V2NbIr3 [P4/mmm] by SevenNet-0 (machine-learned potential) => arithmetic mean of the Voigt and Reuss shear moduli 48.42 GPa, Hill-averaged Young's modulus 136.6 GPa, C11 310.9 GPa, C12 243.2 GPa, C13 232.4 GPa, C33 273.7 GPa
Ta2Ru4CuNi [P4/mmm] by SevenNet-0 (machine-learned potential) => arithmetic mean of the Voigt and Reuss shear moduli 40.02 GPa, Hill-averaged Young's modulus 113.8 GPa, C11 283.2 GPa, C12 213.9 GPa, C13 227.9 GPa, C33 301.9 GPa
SrZn2O3 [Immm] by vdW-DF-cx => arithmetic mean of the Voigt and Reuss shear moduli 60.34 GPa, Hill-averaged Young's modulus 156.2 GPa, Poisson's ratio (Voigt–Reuss–Hill average) 0.295, longitudinal sound velocity v_l (polycrystalline) 5.901 km s⁻¹, aggregate shear-wave velocity V_S 3.184 km s⁻¹
KNiGaF6 [P312] by PET-OMat-S (machine-learned potential) => arithmetic mean of the Voigt and Reuss shear moduli 16.01 GPa, Hill-averaged Young's modulus 42.05 GPa, Poisson's ratio (Voigt–Reuss–Hill average) 0.313, longitudinal sound velocity v_l (polycrystalline) 4.205 km s⁻¹, aggregate shear-wave velocity V_S 2.192 km s⁻¹, Debye temperature Θ_D from the average sound velocity 292.3 K